crystal	space group	case	functional	remark	work function [eV]	observed
hcp Cu	-	(10-11) surface, 7.9 Å thick film	PBEsol+D3(BJ)	-	4.74	Cu (Fm-3m): work function = 4.48 eV
MoSn2	P6_222	(0001) surface, 9.8 Å thick film	DFT-LDA	-	4.44	-
C40 NbSi2	P6_222	(0001) surface, 4.4 Å thick film	DFT-LDA	-	4.51	NbSi2 (P6222): work function = 4.18 eV (298 K)
YSc	P-6m2	(11-20) surface, 10.3 Å thick film	DFT (PBEsol)	-	3.05	-
Ru2P	Fm-3m	(111) surface, 15.8 Å film	r2SCAN meta-GGA	-	4.69	-
ordered Ta0.25Nb0.75N	Imm2	(100) surface, 4.4 Å thick film	DFT (PBE)	-	3.97	-
NiAs-type SnCu	-	(10-10) surface, 7.1 Å thick film	WC	-	4.12	-
ordered W0.5Mo0.5Si2	C2/m	(100) surface, 7.8 Å thick film	DFT-LDA	-	4.60	-
beta-SbO2	C2/c	(100) surface, 8.7 Å film	HSE06 hybrid DFT	-	7.69	-
CrSiTe3	-	neutral Si antisite on the Cr site (Si_Cr) in a sheet, cell size N_atoms = 30	DFT (PBE)	-	4.48	-
CoAl	P63/mmc	(10-10) surface, 9.3 Å film	DFT (PBE)	doubtful: the cells may differ in a second way, such as a distortion that only some of them made, so their differences needn't come from the stated change	4.19	-
ordered W0.5Mo0.5N	Imm2	(100) surface, 8.6 Å thick film	DFT (PBE)	-	4.41	-
rhombohedral Bi	R-3m	(0001) surface, 11.6 Å film	DFT-LDA	doubtful	4.39	Bi (rhombohedral, R-3m): work function = 4.2 eV
TaNb2CN2	Immm	(001) surface, 14.0 Å thick film	DFT-LDA	-	3.72	-
C49 HfGe2	-	(001) surface, 9.4 Å thick film	DFT (PBEsol)	-	4.29	-
L12 HfRh3	-	(111) surface, 4.5 Å thick film	r2SCAN meta-GGA	-	4.51	-